* Zr3TaS8 (space group R-3m), neutral C interstitial defect, 24-atom supercell, elemental reference states: PET-OMAD-S (machine-learned potential) (remark: doubtful: it includes the strain energy of another functional's geometry) E_f 2.11 eV
* Hf3RhCo2 (space group P4/mmm): SevenNet-l3i5 (machine-learned potential) heat of formation -0.56 eV atom⁻¹
* RuZn3 (space group I4/mmm), (100) surface plane, 3.7 Å slab: r²SCAN calculated energy gap 0.00 eV
* Y2CF2 (space group P-3m1), (11-20) surface plane, 7.3 Å slab: WC electron affinity (EA) 1.18 eV